When monolayer MoS2, after adsorbing 2.9 Cl per nm² (1.40 nm² cell) is calculated with r2SCAN+rVV10 (remark: a rebuilt layer, which a real surface needn't reach; this coverage is unstable against its neighbours, or a lower structure was missed), the initial-state mean Bader charge of the surface molybdenum atoms that go on to bond 1 added Cl is 1.33 e, the mean Bader charge of surface Mo bonded to 1 added Cl, after modification is 1.41 e, the mean d(Mo–S) of intact back bonds, pre-modification, surface Mo receiving 1 added Cl is 2.403 Å and the ⟨d(Mo–S)⟩ of the intact back bonds after modification for surface Mo bonded to 1 of the added Cl atoms is 2.393 Å.
When antimony-doped ZrO2 in the polar Pca2_1 phase, Sb on 6.25% of cation sites with compensating V_O on 1.56% of O sites (stress-free, one quasi-random Zr30Sb2O63 cell, single domain, axis 1 the long one and 3 along the polarization as counted from fluorite) is calculated with r2SCAN+rVV10 (remark: not checked against measurements), the e33 piezoelectric coefficient is -1.37 C m⁻², the e31 piezoelectric coefficient is -1.58 C m⁻², the e32 piezoelectric coefficient is -1.67 C m⁻², the e15 piezoelectric coefficient is -0.28 C m⁻² and the e24 piezoelectric coefficient is 0.69 C m⁻².
When a surface Si atom (bonded to 3 Si, and to W of the adsorbate; 0.1 Å below the adsorbate-free surface's top heavy atom) beside reacted W(CO)6 (split into C5O5W (on Si) and CO (on Si)) on bare Si(100) in the p(2×2) buckled-dimer reconstruction (coverage 0.85 per nm²) is calculated with PBEsol ΔSCF on r2SCAN+rVV10 geometries (remark: its lab check passed, but had no case like this; other products may be lower), the Si 2p3/2 core-electron binding energy (CEBE) from the adsorbate-free substrate's vacuum level on a scale anchored to one measured line is 104.62 eV and the XPS chemical shift of Si 2p3/2 from the substrate component is 0.28 eV.
We ran r2SCAN+rVV10 on α-cristobalite SiO2(101) (4.9 single silanols per nm²) with adsorbed CO (coverage 0.61 per nm², intact) and found that its minimum nonbonded C(ads)···H(surf) distance is 2.26 Å and its largest Δr(C–O) upon adsorption is -0.002 Å.
We ran ωB97M-V//ωB97X-D3(BJ) on the gas-phase dissociation HfCl4(PMe3)⁺ → HfCl3(PMe3)⁺ + Cl (remark: not checked against measurements) and found that its ΔE_diss(0 K) is 2.15 eV.
When Mo(C6H6)2 adsorbed on bare Cu2O(111) (coverage 0.81 per nm², intact) is calculated with r2SCAN+rVV10 (remark: at best metastable, as a reacted form is lower in r2SCAN+rVV10), the adsorption-induced deformation energy of the surface is 0.46 eV, the adsorbate deformation energy is 0.12 eV, the interaction energy between the distorted adsorbate and distorted surface is -1.95 eV and the dispersion component of the adsorption energy from the nonlocal correlation functional is -0.59 eV.
When the aqueous cleavage of the Si-O bond of Si(OH)3-OAs(OH)2 (a cluster model of arsenic-doped oxide) by F⁻ (3 further explicit waters, etchant at 1 mol/L, associative path) is calculated with ωB97M-V/C-PCM//B3LYP-D4 (remark: this method missed its lab check; the change with temperature is unreliable), the log10 of the Eyring rate constant per bond (s⁻¹) at 80 °C and 1 M etchant is 6.4.
We ran PBE0-D3(BJ) on r2SCAN+rVV10 geometries on one H2O molecule in a-SiOCN containing 11 at.% H (Si40O40N18C10H14 cell) (at one cell's bottleneck, in a ring of 9 Si, 2 C, 2 N and 5 O atoms, centred 2.24 Å from the nearest atom of the undisturbed glass, closest contact O to H 2.26 Å) (remark: not checked against measurements; the glass is a bond-switching model; for the intact gas, which may also react with the glass) and found that its energy barrier for permeation from the gas phase to the highest saddle point on the most favourable path through the glass is 0.10 eV and its diffusion barrier (highest point on the lowest-barrier path through the glass, relative to the lowest-energy site) is 0.84 eV.
When the polar Pca2₁ phase of HfO2 with 3.12 cat.% Y and 3.12 cat.% Nb (stress-free, one quasi-random Hf30YNbO64 cell, uniform polarization reversal through the tetragonal structure) is calculated with HSE06 on r2SCAN+rVV10 geometries, the computed band-gap energy (at the transition state) is 4.92 eV.
We ran r2SCAN on regular Al–O bond near the interface between amorphous In3GaZn2O8 and amorphous Al2O3 on top of it (2.8 Å into the amorphous Al2O3 from interface 2, total charge 0, reaction: among the atoms of Al-O + HF, a step that breaks O-Al, Al-O, Al-O and O-H and forms Al-O, Al-O and O-H) (remark: one path at one site in one model; an end point may not be fully relaxed; not checked against measurements) and found that its E_FS − E_IS is -0.40 eV.
When Co(C2H3N)(H2O)5²⁺ (aq) (octahedral, quartet, ligand bound by 1 N; ligand, in any protonation state: acetonitrile) is calculated with B3LYP-D4/C-PCM with no outer waters, the harmonic frequency of the highest-energy normal mode is 3828 cm⁻¹.
We ran r2SCAN+rVV10 on wurtzite AlN with Mg on 4.17% of the cation sites and Sn on 4.17% of the cation sites (stress-free, one quasi-random Al44Mg2Sn2N48 cell, uniform polarization reversal through the layered hexagonal structure) (remark: not checked against measurements) and found that its ferroelectric switching barrier is 227.2 meV per formula unit, its total energy change on polarization reversal with the dopant configuration frozen is 2.2 meV per formula unit and its spontaneous polarization P_s (half the switched charge along c) is 132.7 μC/cm2.
When the reaction 3 MoO2F2(g) + 4 CO(g) → Mo(s) + 2 MoOF3(g) + 4 CO2(g) is calculated with r2SCAN+rVV10//rev-vdW-DF2 (remark: this method missed its lab check, putting depositions too far uphill), the reaction energy from total electronic energies is -2.23 eV, the thermodynamic driving force as ΔG of reaction at 200 °C, each gas at 1 bar is -1.18 eV, the thermodynamic driving force as ΔG of reaction at 300 °C, each gas at 1 bar is -1.01 eV and the thermodynamic driving force as ΔG of reaction at 400 °C, each gas at 1 bar is -0.85 eV.
We ran CCSD(T)//ωB97X-D3(BJ) on dissociative electron capture by gaseous MoOFCl to give MoFCl + O⁻ (remark: not checked against measurements; some of this molecule's thresholds have a large triples correction) and found that its thermodynamic threshold energy at 0 K is 5.46 eV.
When an O atom (bonded to 1 Ga and 3 Zn; 2.46 Å from the defect) at an O vacancy (charge 0; the missing O was bonded to 1 Ga and 2 Zn; nearest metals Ga at 1.5 Å, Zn at 1.6 Å, Zn at 2.6 Å, Ga at 2.9 Å and Zn at 3.7 Å) in amorphous In-Ga-Zn oxide (In:Ga:Zn = 1:3:6) is calculated with LAK on r2SCAN geometries (remark: such values missed their lab check; a learned potential made the glass; includes a lasting rearrangement of the glass), the C_Q(¹⁷O) is 1.05 MHz.
We ran HSE06 on a C interstitial defect in beta-silicon nitride (in its lowest form at each charge) (remark: the supercell may bias an open shell's anisotropy; not checked against measurements) and found that its P_min (q = -1, E_F at VBM), lowest principal value of the elastic dipole tensor P_ij (P > 0 for expansion) is 1.4 eV, its intermediate principal value of the force dipole tensor (elastic dipole, positive for dilation of the crystal) in the -1 charge state, E_F at the valence band top is 7.6 eV and its highest principal component of the elastic dipole tensor, P_max (charge state -1, Fermi level at the valence band maximum, positive for expansion of the host) is 14.2 eV.
We ran r2SCAN+rVV10 on the reaction O-H* + Ru(EtCp)2 → O-Ru(EtCp)* + EtCpH (Ru(EtCp)2 = bis(ethylcyclopentadienyl)ruthenium) at a full inhibitor layer of butanethiol (bound by BuSH + OH* → C4H9S* + H2O; 5.2 per nm²), less one molecule per cell, on amorphous InGaZnO4 with 6.9 OH per nm² (1.16 nm² cell) (remark: not checked against measurements; a higher saddle may lie on the way; a lower path may exist; a spectator ligand has slipped on or left its metal; one patch of a glass that a learned potential made; the reference layer relaxed to a lower form; the slab has a lower form) and found that its ΔE_TS (vs. separated reactants) is 3.54 eV, its transition-state energy relative to the adsorbed state is 4.24 eV and its inhibitor-induced shift in transition-state energy (inhibited minus uninhibited surface, each at its best site) is 2.92 eV.
When the gas-phase ligand exchange Ta((CH3)3CN)(N(CH3)2)3 + Si2H6 → TaH((CH3)3CN)(N(CH3)2)2 + CH3N(CH3)SiH2SiH3 is calculated with ωB97M-V//ωB97X-D3(BJ), the Eckart tunneling correction factor for the highest transition state at 100 °C is 1, the Eckart tunneling correction factor for the highest transition state at 200 °C is 1, the Eckart tunneling correction factor for the highest transition state at 300 °C is 1 and the Eckart tunneling correction factor for the highest transition state at 400 °C is 1.
When P42/nmc-phase HfO2 whose cation sites are 6.25% La and whose O sites are 1.56% vacant, the vacancies compensating the dopant (clamped to the polar phase's (111) plane at -1% biaxial strain, in its own lowest orientation, one quasi-random Hf30La2O63 cell) is calculated with r2SCAN+rVV10 (remark: not checked against measurements; the tetragonal cell is distorted, and is tetragonal only on average), the computed band-gap energy (counting any defect levels) is 4.65 eV.
We ran r2SCAN+rVV10 on a surface O atom (bonded to Ti, and to Mo of the adsorbate; 1.1 Å above the adsorbate-free surface's top heavy atom) beside the adsorbed product of the step MoO2Cl* → MoO2* + Cl* (earlier: MoO2Cl2 dissociates at its bond to Cl) on bare, unpassivated (101) surface of the anatase polymorph of TiO2 (coverage 0.86 per nm²) (remark: the product may have lower forms) and found that its bond distance R(O–Ti) is 2.02 Å and its O–Mo bond length to the adsorbate is 1.79 Å.
When a surface Cu atom (bonded to 9 Cu, and to 2 C of the adsorbate; 0.2 Å above the adsorbate-free surface's top heavy atom) beside intact adsorbed C2H4 on bare (111)-oriented copper surface (coverage 1.14 per nm²) is calculated with PBEsol ΔSCF on r2SCAN+rVV10 geometries, the Cu 2p3/2 binding energy (referenced to the Fermi level, calibrated to one measured line) is 933.01 eV and the XPS chemical shift of Cu 2p3/2 from the substrate component is 0.20 eV.
When a neutral Co atom interacting with a neutral Lu atom in vacuum (lowest electronic state found, relative to the separate atoms) is calculated with scalar-relativistic MP2 (remark: not checked against measurements), the interatomic potential energy U(r) at r = 0.3 Å is 10475.9 eV, the interatomic potential energy U(r) at r = 0.35 Å is 6936.3 eV and the interatomic potential energy U(r) at r = 0.4 Å is 4670.0 eV.
When a single Mo adatom on W(110) under 1.5% of biaxial compression is calculated with PBEsol (remark: the same calculation in r2SCAN+rVV10 missed its lab check on metal adatoms), the adsorption energy relative to the free atom (negative = bound) is -6.193 eV.
We ran HSE06 on N_O in amorphous In-Ga-Zn-O (In:Ga:Zn = 1:1:2) (mean over 3 sites with 1 In + 1 Ga + 2 Zn around the replaced O) (remark: a learned potential made the glass; not checked against measurements, and a related check on crystals missed) and found that its reaction energy ΔE for V_O (charge 0) + ½N2 → filled site (charge -1) with E_F at the conduction band minimum (negative if favourable) is 0.03 eV and its reaction energy ΔE for V_O (charge +2) + ½N2 → filled site (charge -1) with E_F at the conduction band minimum (negative if favourable) is -0.42 eV.
When a vacancy of O next to a vacancy of O in wurtzite BeO (space group P63mc) (in its lowest form at each charge) is calculated with r2SCAN (remark: not checked against measurements), the P_min (q = +1, E_F at VBM), lowest principal value of the elastic dipole tensor P_ij (P > 0 for expansion) is -3.0 eV, the intermediate principal value of the force dipole tensor (elastic dipole, positive for dilation of the crystal) in the +1 charge state, E_F at the valence band top is -2.1 eV and the highest principal component of the elastic dipole tensor, P_max (charge state +1, Fermi level at the valence band maximum, positive for expansion of the host) is 3.8 eV.
We ran scalar-relativistic r2SCAN on a neutral Cu atom interacting with a neutral Xe atom in vacuum (lowest electronic state found, positive if the Xe end is positive) and found that its dipole moment with the atoms 0.3 Å apart is -1.50 D, its dipole moment with the atoms 0.35 Å apart is 0.45 D, its dipole moment with the atoms 0.4 Å apart is -1.07 D, its dipole moment with the atoms 0.45 Å apart is 0.27 D, its dipole moment with the atoms 0.5 Å apart is -0.36 D and its dipole moment with the atoms 0.6 Å apart is -2.20 D.
When a shorted capacitor of tetragonal (P4mm) PbTiO3 (001) between Pt(001) electrodes (17 cation planes thick, ending in TiO2, fcc Pt strained to fit the film, abrupt single-domain model, with Sn in place of all the outermost cations at its top interface, polarized toward the top interface) is calculated with r2SCAN+rVV10 (remark: not checked against measurements), the out-of-plane strain at the film centre with respect to bulk constrained to the same in-plane lattice is 2.3 % and the bulk ⟨Δz⟩ (mean out-of-plane polar cation–anion offset) is 0.41 Å.
We ran ωB97M-V//ωB97X-D3(BJ) on the gas-phase dissociation CH2(SiMe3)2⁺ → (CH3)3SiCHSi(CH3)3⁺ (rearranged) + H (parent molecule: bis(trimethylsilyl)methane) (remark: not checked against measurements) and found that its ΔE_diss(0 K) is 1.43 eV.
We ran r2SCAN on an In atom (bonded to 5 O; 3.97 Å from the defect) at an O vacancy (charge +2; the missing O was bonded to 2 In and 2 Zn; nearest metals Zn at 2.2 Å, In at 2.4 Å, In at 2.5 Å, Zn at 2.7 Å and Ga at 3.4 Å) in amorphous oxide with a metal composition of In:Ga:Zn = 3:1:1 (remark: such values missed their lab check, which had only other elements; a learned potential made the glass; the sign means little, as η is near 1) and found that its ¹¹⁵In nuclear quadrupole coupling constant (C_Q) is -149 MHz and its quadrupolar asymmetry parameter η_Q is 0.93.
When a N interstitial defect in monoclinic zirconia (charge +2, spin 1/2, about C1 symmetry, nucleus: Zr with 7 O at 2.04 to 2.46 Å, 3.3 Å from the atom with the most spin) is calculated with r2SCAN on HSE06 geometries (remark: the isotropic part lacks core polarization; in a test radical the isotropic part was over 25% off the all-electron value), the ⁹¹Zr anisotropic hyperfine coupling constant b (A∥ = a + 2b) is -1.43 MHz.
When near-interface oxygen vacancy in a-ZrO2/a-Al2O3 (0.5 Å into the amorphous Al2O3 from interface 2, at a site bonded to 2 Al + 1 Zr) is calculated with r2SCAN (remark: one site in one model; a nearby site is lower; a lower state of another sort isn't counted; a lower structure may be missing; the same calculation in HSE06 missed its lab check), the (+2/+1) charge transition level above the VBM of amorphous ZrO2 is 2.27 eV.
When a substitutional N atom in carbon (C) (space group Fd-3m, No. 227) is calculated with DD-RSH-CAM, the nearest-neighbor N-C distance (charge state 0) is 1.47 Å, the off-center displacement of N (charge state 0) is 0.23 Å, the nearest-neighbor N-C distance (charge state -1) is 1.43 Å and the off-center displacement of N (charge state -1) is 0.35 Å.